Compound & System & Method & Remark & Result \\
\hline
oxygen vacancy in amorphous InGaZnO$_4$ & 168-atom sample no. 8 & r2SCAN & a learned potential made the glass; not checked against measurements; the RPA puts such levels lower in energy; corrected for the glass's own relaxation & transition level below conduction band (+2/0, between each charge's most stable site) -0.34 eV \\
V_O in a-Ga-Zn-O (Ga:Zn = 1:5) & 150-atom sample no. 7 & DD-PBE0 & a learned potential made the glass; not checked against measurements; corrected for the glass's own relaxation & transition level below conduction band (+2/0, between each charge's most stable site) 0.31 eV \\
nitrogen substituting for oxygen in amorphous indium gallium zinc oxide (In:Ga:Zn = 2:1:1) & at an O site originally bonded to Zn at 1.92 Å, Zn at 2.02 Å, In at 2.09 Å, In at 2.15 Å & HSE06 (relaxed in HSE06) & a learned potential made the glass; not checked against measurements, and a related check on crystals missed; one site in one model & transition level below conduction band (+1/0) 0.62 eV; transition level below conduction band (0/-1) 1.13 eV; transition level above valence band (+1/-1) 1.40 eV; transition level above valence band (+1/0) 1.66 eV; transition level above valence band (0/-1) 1.15 eV \\
Cl_O in amorphous In-Zn oxide (In:Zn = 5:1) & at an O site originally bonded to In at 2.10 Å, In at 2.11 Å, In at 2.15 Å & DD-PBE0 & a learned potential made the glass; not checked against measurements; one site in one model; may include the glass's own relaxation; includes a lasting rearrangement of the glass & transition level below conduction band (+1/-1) -1.35 eV \\
peroxide defect formed by hole self-trapping (charge state +2) in amorphous In-Ga-Zn-O (In:Ga:Zn = 1:3:6) & on atoms within a few Å of an O site at the top of the valence band, originally bonded to Zn at 1.87 Å, Zn at 1.91 Å, Zn at 1.92 Å & HSE06 & a learned potential made the glass; not checked against measurements, and a related check on crystals missed; one site in one model & transition level below conduction band (+2/0) 2.12 eV; transition level above valence band (+2/0) 0.24 eV \\
N_O in amorphous Ga-Zn oxide (Ga:Zn = 1:1) & at an O site originally bonded to Ga at 1.88 Å, Ga at 1.88 Å, Ga at 1.97 Å & HISS & a learned potential made the glass; not checked against measurements, and a related check on crystals missed; a single hole may be bound too weakly; one site in one model & transition level below conduction band (+1/0) 2.27 eV; transition level below conduction band (0/-1) 1.64 eV; transition level above valence band (+1/0) 1.83 eV; transition level above valence band (0/-1) 2.45 eV \\
H at an interstitial site in amorphous In-Ga-Zn oxide (In:Ga:Zn = 4:2:3 at. ratio) & mean over samples & HSE06 & a learned potential made the glass; not checked against measurements; the RPA puts such levels lower in energy; some of its traps are shallow in r2SCAN, and may ionise in a larger cell & transition level below conduction band (+1/-1, between each charge's most stable site) -0.77 eV \\
an O vacancy in amorphous In-Ga-Zn oxide (In:Ga:Zn = 3:2:1) & 174-atom sample no. 8 & DD-PBE0 & a learned potential made the glass; not checked against measurements & transition level below conduction band (+2/0, between each charge's most stable site) 0.36 eV \\
interstitial O$_2$ molecule in a-InGaZnO of composition In:Ga:Zn = 5:1:3 & at a site beside a void where it rests at charge 0 as a triplet O2 molecule, with O bonded to Zn at 2.47 Å, In at 2.64 Å, and O bonded to Zn at 2.40 Å & DD-PBE0 & a learned potential made the glass; not checked against measurements, and a related check on crystals missed; one site in one model; includes a lasting rearrangement of the glass & transition level below conduction band (0/-1) 1.34 eV; transition level below conduction band (-1/-2) 0.68 eV \\
V_O in a-In-Ga-Zn-O (In:Ga:Zn = 3:1:1) & mean over 3 sites with 2 In + 1 Zn around the O site & HSE06 & a learned potential made the glass; not checked against measurements; the RPA puts such levels lower in energy; leaves out sites that trap nothing; some of its traps are shallow in r2SCAN, and may ionise in a larger cell & transition level below conduction band (+2/0) -0.37 eV \\
N on O's site in amorphous In-Ga oxide (In:Ga = 2:1) & at an O site originally bonded to Ga at 1.90 Å, In at 2.14 Å, In at 2.20 Å, In at 2.43 Å & HSE06 (relaxed in HSE06) & a learned potential made the glass; not checked against measurements, and a related check on crystals missed; one site in one model & transition level below conduction band (+1/0) 0.51 eV; transition level below conduction band (0/-1) 0.80 eV; transition level above valence band (+1/-1) 1.89 eV; transition level above valence band (+1/0) 2.04 eV; transition level above valence band (0/-1) 1.75 eV \\
B-site Cu substitutional in a freestanding hexagonal BN sheet & - & HSE06 & the conduction band edge is a weakly bound state; such values missed their lab check & transition level below conduction band (0/-1) 2.82 eV \\
N_O defect in amorphous In$_2$O$_3$ & at an O site originally bonded to In at 2.06 Å, In at 2.13 Å, In at 2.21 Å, In at 2.44 Å & HISS & a learned potential made the glass; not checked against measurements, and a related check on crystals missed; one site in one model & transition level below conduction band (+1/-1) 0.74 eV; transition level above valence band (+1/-1) 2.09 eV \\
H at an interstitial site in amorphous In-Ga-Zn oxide (In:Ga:Zn = 2:3:1 at. ratio) & mean over sites & r2SCAN & a learned potential made the glass; not checked against measurements; the RPA puts such levels lower in energy; some of its traps are shallow in r2SCAN, and may ionise in a larger cell & transition level below conduction band (+1/-1) -0.83 eV; transition level below conduction band (+1/-1, after any downhill hop at each charge) -0.81 eV \\
a-In-Ga-O (In:Ga = 1:5) containing an O_i defect & at a site where it rests at charge 0 as a peroxide ion, with O bonded to Ga at 1.85 Å, Ga at 2.34 Å, and O bonded to Ga at 1.96 Å, In at 2.18 Å & HISS & a learned potential made the glass; not checked against measurements, and a related check on crystals missed; one site in one model; includes a lasting rearrangement of the glass & transition level below conduction band (0/-2) 1.97 eV; transition level above valence band (0/-2) 2.30 eV \\
F_O in amorphous Ga-Zn oxide (Ga:Zn = 1:2) & at an O site originally bonded to Zn at 1.96 Å, Zn at 1.97 Å, Zn at 1.99 Å, Zn at 2.00 Å & DD-PBE0 & a learned potential made the glass; not checked against measurements; one site in one model & transition level below conduction band (+1/-1) 0.11 eV \\
O vacancy holding two H in amorphous In-Ga-Zn oxide (In:Ga:Zn = 5:1:6) & mean over sites & HSE06 & a learned potential made the glass; not checked against measurements; the RPA puts such levels lower in energy; some of its traps are shallow in r2SCAN, and may ionise in a larger cell & transition level below conduction band (+2/0) -0.81 eV; transition level below conduction band (+2/0, after any downhill hop at each charge) -0.75 eV \\
one H atom captured in an O vacancy in a-InGaZnO_x (In:Ga:Zn = 1:2:1) & mean over sites & HSE06 (relaxed in HSE06) & a learned potential made the glass; not checked against measurements; the RPA puts such levels lower in energy; some of its traps are shallow in r2SCAN, and may ionise in a larger cell & transition level below conduction band (+1/-1) -0.52 eV; transition level below conduction band (+1/-1, after any downhill hop at each charge) -0.63 eV \\
H at an interstitial site in amorphous In-Ga-Zn oxide (In:Ga:Zn = 1:1:4 at. ratio) & 156-atom sample no. 2 & r2SCAN & a learned potential made the glass; not checked against measurements; the RPA puts such levels lower in energy; the trap may ionise in a larger cell & transition level below conduction band (+1/-1, between each charge's most stable site) -0.93 eV \\
interstitial H in amorphous In-Ga oxide (In:Ga = 1:1) & 180-atom sample no. 6 & HSE06 & a learned potential made the glass; not checked against measurements; the RPA puts such levels lower in energy & transition level below conduction band (+1/-1, between each charge's most stable site, counting only the hydride at -1) -0.99 eV; transition level below conduction band (+1/-1, between each charge's most stable site) -0.71 eV \\
interstitial O in amorphous Ga-Zn oxide (Ga:Zn = 5:1) & at a site where it rests at charge 0 as a peroxide ion, with O bonded to Ga at 1.94 Å, Ga at 2.03 Å, and O bonded to Ga at 1.91 Å, Ga at 2.08 Å & HSE06 (relaxed in HSE06) & a learned potential made the glass; not checked against measurements, and a related check on crystals missed; the RPA puts such levels lower in energy; one site in one model & transition level below conduction band (0/-2) 1.82 eV \\
O at an interstitial site in amorphous In-Ga-Zn oxide (In:Ga:Zn = 1:1:2 at. ratio) & at a site where it rests at charge 0 as a peroxide ion, with O bonded to Zn at 2.01 Å, In at 2.17 Å, and O bonded to Zn at 1.97 Å, In at 2.29 Å & HSE06 (relaxed in HSE06) & a learned potential made the glass; not checked against measurements, and a related check on crystals missed; one site in one model; includes a lasting rearrangement of the glass & transition level below conduction band (0/-1) 0.66 eV; transition level below conduction band (-1/-2) 1.25 eV; transition level above valence band (0/-2) 1.61 eV; transition level above valence band (0/-1) 1.91 eV; transition level above valence band (-1/-2) 1.32 eV \\
peroxide defect formed by hole self-trapping (charge state +2) in amorphous In-Ga-Zn-O (In:Ga:Zn = 3:1:2) & on atoms within a few Å of an O site at the top of the valence band, originally bonded to Zn at 1.95 Å, Zn at 2.00 Å, In at 2.08 Å, Zn at 2.39 Å & r2SCAN & a learned potential made the glass; not checked against measurements, and a related check on crystals missed; one site in one model & transition level below conduction band (+2/0) 0.80 eV; transition level above valence band (+2/0) 0.18 eV \\
H at an interstitial site in amorphous In-Ga-Zn oxide (In:Ga:Zn = 2:1:2 at. ratio) & 161-atom sample no. 6 & HISS & a learned potential made the glass; not checked against measurements & transition level below conduction band (+1/-1, between each charge's most stable site, counting only the hydride at -1) -0.73 eV; transition level below conduction band (+1/-1, between each charge's most stable site) -0.20 eV \\
interstitial H in amorphous In-Ga oxide (In:Ga = 3:1) & mean over samples & DD-PBE0 & a learned potential made the glass; not checked against measurements; some of its traps are shallow in r2SCAN, and may ionise in a larger cell & transition level below conduction band (+1/-1, between each charge's most stable site) -0.51 eV \\
H at an interstitial site in amorphous In-Ga-Zn oxide (In:Ga:Zn = 2:2:1 at. ratio) & mean over sites & HISS & a learned potential made the glass; not checked against measurements; some of its traps are shallow in r2SCAN, and may ionise in a larger cell & transition level below conduction band (+1/-1) -0.38 eV; transition level below conduction band (+1/-1, after any downhill hop at each charge) -0.38 eV \\
O at an interstitial site in amorphous In-Ga-Zn oxide (In:Ga:Zn = 2:1:3 at. ratio) & at a site where it rests at charge 0 as a peroxide ion, with O bonded to In at 2.15 Å, In at 2.27 Å, and O bonded to Zn at 1.93 Å, Zn at 2.07 Å & HISS & a learned potential made the glass; not checked against measurements, and a related check on crystals missed; one site in one model & transition level below conduction band (0/-2) 0.91 eV; transition level above valence band (0/-2) 2.00 eV \\
nitrogen substituting for oxygen in amorphous indium gallium zinc oxide (In:Ga:Zn = 10:1:1) & at an O site originally bonded to Zn at 2.03 Å, In at 2.13 Å, In at 2.16 Å, In at 2.37 Å & r2SCAN & a learned potential made the glass; not checked against measurements, and a related check on crystals missed; a single hole may be bound too weakly; one site in one model; includes a lasting rearrangement of the glass & transition level below conduction band (+1/0) 0.24 eV; transition level above valence band (+1/0) 0.76 eV \\
N_O in amorphous In-Zn oxide (In:Zn = 1:2) & at an O site originally bonded to Zn at 1.96 Å, In at 2.22 Å, In at 2.23 Å, In at 2.26 Å & HSE06 & a learned potential made the glass; not checked against measurements, and a related check on crystals missed; the RPA puts such levels lower in energy; one site in one model & transition level below conduction band (+1/-1) 0.87 eV \\
N on O's site in amorphous In-Zn oxide (In:Zn = 2:1) & at an O site originally bonded to In at 2.11 Å, In at 2.14 Å, In at 2.16 Å, Zn at 2.39 Å & HSE06 (relaxed in HSE06) & a learned potential made the glass; not checked against measurements, and a related check on crystals missed; the RPA puts such levels lower in energy; one site in one model & transition level below conduction band (+1/-1) 0.07 eV \\
N on O's site in amorphous In-Zn oxide (In:Zn = 1:5) & at an O site originally bonded to Zn at 1.98 Å, Zn at 2.01 Å, In at 2.16 Å, In at 2.23 Å & DD-PBE0 & a learned potential made the glass; not checked against measurements, and a related check on crystals missed; a single hole may be bound too weakly; one site in one model & transition level below conduction band (+1/0) 0.99 eV; transition level below conduction band (0/-1) 1.06 eV; transition level above valence band (+1/0) 1.71 eV; transition level above valence band (0/-1) 1.64 eV \\
interstitial O in amorphous In-Ga-Zn oxide (In:Ga:Zn = 1:4:1) & at a site where it rests at charge 0 as a peroxide ion, with O bonded to In at 2.19 Å, In at 2.19 Å, and O bonded to Ga at 1.87 Å, In at 2.27 Å & DD-PBE0 & a learned potential made the glass; not checked against measurements, and a related check on crystals missed; a single hole may be bound too weakly; one site in one model; includes a lasting rearrangement of the glass; a lower form of another sort isn't counted & transition level below conduction band (0/-1) 1.46 eV; transition level below conduction band (-1/-2) 2.28 eV; transition level above valence band (0/-1) 2.49 eV; transition level above valence band (-1/-2) 1.67 eV \\